First-principles data

1. rhombohedral LaAgAl4Ge2 (R-3m, No. 166): DFT-r2SCAN electronic DOS at the Fermi energy 0.20 per eV per atom
2. Sn6TeSe3S2 (C2/m): r²SCAN+rVV10 electronic DOS at the Fermi energy 0.040 per eV per atom
3. orthorhombic CuZrTiS4 (Imma, No. 74): DFT-r2SCAN electronic DOS at the Fermi energy 0.44 per eV per atom
4. tetragonal MoPd4Pt5 (P4/mmm, No. 123): DFT-r2SCAN electronic DOS at the Fermi energy 1.34 per eV per atom
5. Ta4Ga2C (Pbam): DFT-r2SCAN electronic DOS at the Fermi energy 0.37 per eV per atom
6. tetragonal Ca4PdPt3 (P4/mmm, No. 123): DFT-r2SCAN electronic DOS at the Fermi energy 0.20 per eV per atom
7. tetragonal ScCo4Al3 (P4/mmm, No. 123): DFT-r2SCAN electronic DOS at the Fermi energy 0.18 per eV per atom
8. Ca2Rh2Zn (C2/c): DFT-r2SCAN electronic DOS at the Fermi energy 0.49 per eV per atom
9. LaRuGa6 (P4/mmm): DFT-r2SCAN electronic DOS at the Fermi energy 0.41 per eV per atom
10. orthorhombic Ba2Sr5Mg (Pbam, No. 55): DFT-r2SCAN electronic DOS at the Fermi energy 1.00 per eV per atom
11. triclinic V5Mo2Cr2 (P-1, No. 2): DFT-r2SCAN electronic DOS at the Fermi energy 1.05 per eV per atom
12. orthorhombic Zr2CoZn (Amm2, No. 38): DFT-r2SCAN electronic DOS at the Fermi energy 0.89 per eV per atom